Within PBE0-D3(BJ), the gas-phase reaction SbMe2(OEt) → SbMe2 + OEt (remark: not checked against measurements) is found to have a DH_298 (bond dissociation enthalpy) of 273.3 kJ/mol and a ΔrS(298 K, 1 bar) of 182 J/(mol K). Within CCSD(T)//PBE0-D3(BJ), the gas-phase reaction CrI3 → CrI2 + I (remark: a large T1 diagnostic; the program warned about an electronic state) is found to have a DH_298 (bond dissociation enthalpy) of 125.9 kJ/mol. the gas-phase reaction Se(CF3)2 → Se(CF3) + CF3 was studied in CCSD(T)//PBE0-D3(BJ), where its DH_298 (bond dissociation enthalpy) equals 262.6 kJ/mol. the gas-phase reaction AuCl(NCMe) → AuCl + MeCN (NCMe: acetonitrile) was studied in r2SCAN-D4//PBE0-D3(BJ) (remark: this method missed its lab check), where its DH_298 (bond dissociation enthalpy) equals 197.3 kJ/mol. the gas-phase reaction PMe2(OH) → PMe2 + OH was studied in r2SCAN-D4//PBE0-D3(BJ) (remark: not checked against measurements), where its DH_298 (bond dissociation enthalpy) equals 384.7 kJ/mol. Within ωB97M-V//PBE0-D3(BJ), the gas-phase reaction GaMe → Ga + Me (remark: not checked against measurements) is found to have a DH_298 (bond dissociation enthalpy) of 262.1 kJ/mol, a free energy change ΔG for the reaction at 298 K, 1 bar of 229 kJ/mol, a free energy change ΔG for the reaction at 500 K, 1 bar of 205 kJ/mol and a free energy change ΔG for the reaction at 700 K, 1 bar of 182 kJ/mol. the gas-phase reaction BiCl2(OiPr) → BiCl2 + OiPr was studied in PBE0-D3(BJ) (remark: not checked against measurements), where its DH_298 (bond dissociation enthalpy) equals 248.6 kJ/mol and its ΔrS(298 K, 1 bar) equals 184 J/(mol K). the gas-phase reaction RuF4 → RuF3 + F was studied in r2SCAN-D4//PBE0-D3(BJ) (remark: not checked against measurements), where its DH_298 (bond dissociation enthalpy) equals 388.4 kJ/mol. Within CCSD(T)//PBE0-D3(BJ), the gas-phase reaction SiMe3(CF3) → SiMe3 + CF3 is found to have a DH_298 (bond dissociation enthalpy) of 390.3 kJ/mol. Within CCSD(T)//PBE0-D3(BJ), the gas-phase reaction CoF → Co + F (remark: a large T1 diagnostic) is found to have a DH_298 (bond dissociation enthalpy) of 385.0 kJ/mol. Within PBE0-D3(BJ), the gas-phase reaction Ga(CF3)3 → Ga(CF3)2 + CF3 (remark: not checked against measurements) is found to have a DH_298 (bond dissociation enthalpy) of 269.4 kJ/mol and a ΔrS(298 K, 1 bar) of 190 J/(mol K). the gas-phase reaction SiMe3(OtBu) → SiMe3 + OtBu was studied in CCSD(T)//PBE0-D3(BJ) (remark: not checked against measurements), where its DH_298 (bond dissociation enthalpy) equals 497.5 kJ/mol. Within PBE0-D3(BJ), the gas-phase reaction AlCl2(hmds) → AlCl2 + hmds (hmds: bis(trimethylsilyl)amido) (remark: not checked against measurements) is found to have a DH_298 (bond dissociation enthalpy) of 454.8 kJ/mol and a ΔrS(298 K, 1 bar) of 203 J/(mol K). the gas-phase reaction NbF4(NiPr2) → NbF4 + NiPr2 was studied in PBE0-D3(BJ) (remark: not checked against measurements), where its DH_298 (bond dissociation enthalpy) equals 292.3 kJ/mol and its ΔrS(298 K, 1 bar) equals 198 J/(mol K). Within ωB97M-V//PBE0-D3(BJ), the gas-phase reaction GaF3(NCMe) → GaF3 + MeCN (NCMe: acetonitrile) (remark: this method missed its lab check) is found to have a DH_298 (bond dissociation enthalpy) of 109.6 kJ/mol, a free energy change ΔG for the reaction at 298 K, 1 bar of 70 kJ/mol, a free energy change ΔG for the reaction at 500 K, 1 bar of 42 kJ/mol and a free energy change ΔG for the reaction at 700 K, 1 bar of 13 kJ/mol. the gas-phase reaction FeCpEt(CO)2 → FeCp(CO)2 + Et was studied in ωB97M-V//PBE0-D3(BJ) (remark: unsure, as CCSD(T) disagrees), where its DH_298 (bond dissociation enthalpy) equals 166.9 kJ/mol, its free energy change ΔG for the reaction at 298 K, 1 bar equals 106 kJ/mol, its free energy change ΔG for the reaction at 500 K, 1 bar equals 64 kJ/mol and its free energy change ΔG for the reaction at 700 K, 1 bar equals 23 kJ/mol. Within ωB97M(2)//PBE0-D3(BJ), the gas-phase reaction Ti(NHEt)(NMe2)3 → Ti(NMe2)3 + NHEt (remark: not checked against measurements) is found to have a DH_298 (bond dissociation enthalpy) of 361.9 kJ/mol. the gas-phase reaction Ga(allyl)Me2 → GaMe2 + allyl was studied in r2SCAN-D4//PBE0-D3(BJ) (remark: not checked against measurements), where its DH_298 (bond dissociation enthalpy) equals 225.3 kJ/mol. Within ωB97M-V//PBE0-D3(BJ), the gas-phase reaction AlH2(OiPr) → AlH2 + OiPr (remark: not checked against measurements) is found to have a DH_298 (bond dissociation enthalpy) of 492.9 kJ/mol, a free energy change ΔG for the reaction at 298 K, 1 bar of 444 kJ/mol, a free energy change ΔG for the reaction at 500 K, 1 bar of 410 kJ/mol and a free energy change ΔG for the reaction at 700 K, 1 bar of 376 kJ/mol. the gas-phase reaction AlF3 → AlF2 + F was studied in ωB97M(2)//PBE0-D3(BJ) (remark: not checked against measurements), where its DH_298 (bond dissociation enthalpy) equals 632.5 kJ/mol. Within ωB97M(2)//PBE0-D3(BJ), the gas-phase reaction HfCpMe3 → HfCpMe2 + Me (remark: not checked against measurements) is found to have a DH_298 (bond dissociation enthalpy) of 332.8 kJ/mol. Within PBE0-D3(BJ), the gas-phase reaction WOF4 → WF4 + O (remark: not checked against measurements) is found to have a DH_298 (bond dissociation enthalpy) of 687.9 kJ/mol and a ΔrS(298 K, 1 bar) of 152 J/(mol K). Within CCSD(T)//PBE0-D3(BJ), the gas-phase reaction Pb(OiPr)2 → Pb(OiPr) + OiPr (remark: not checked against measurements) is found to have a DH_298 (bond dissociation enthalpy) of 287.7 kJ/mol. the gas-phase reaction Cu(nacnac)(PEt3) → Cu(nacnac) + PEt3 (nacnac: N,N'-dimethyl-2,4-pentanediiminato) was studied in PBE0-D3(BJ) (remark: this method missed its lab check), where its DH_298 (bond dissociation enthalpy) equals 154.0 kJ/mol and its ΔrS(298 K, 1 bar) equals 175 J/(mol K).